Simulation summary

According to r2SCAN, Ni₂FeS₃ (No. 193) has a largest local moment of 3.22 μB and a magnetic polarization J of 0.00 T. At the HSE06 level, Y₂CTe (No. 166) shows a calculated band gap of 0.0 eV. According to HSE06, Sb₂TeO₈ (No. 14) has a calculated band gap of 2.5 eV. According to PBEsol, with HSE06's band energies, MgSnN₂ (No. 122) has a weighted electron mobility μ(m*_DOS/m_e)^(3/2) of 110 cm²/Vs and an electron mobility μ_e in the [001] direction of 1200 cm²/Vs. According to r2SCAN+rVV10, the (0001) surface of Li2MgB2 (R-3m) has a surface energy of 0.5 J m⁻². At the r2SCAN level, OsS2 (Pnnm) shows a total magnetic moment per atom of 0.0 μB/atom. At the r2SCAN level, In₃SnO₆ (No. 146) shows a smallest eigenvalue of the plasma frequency tensor of 3.17 eV, an intermediate-to-maximum principal plasma frequency ratio of 1, a solar absorptivity of a planar surface of 61 %, a luminous transmittance in daylight (10 nm film) of 96 %, a LSPR quality factor −ε′/ε″ (λ = 633 nm) of 0.00 and an optical reflectivity at a wavelength of 633 nm of 3 %. According to r2SCAN, the (211) face of W-phase YMgZn₂ has a surface energy of 1.3 J m⁻².